Simulation summary

- vertical phosphorene/ZrNI heterostructure of monolayers: r²SCAN+rVV10 with HSE06 band edges Ec(top layer) - Ec(bottom layer) 0.404 eV
- vertical MoSeTe/PtTeSe heterostructure of monolayers: r²SCAN+rVV10 with HSE06 band edges Ec(top layer) - Ec(bottom layer) 0.891 eV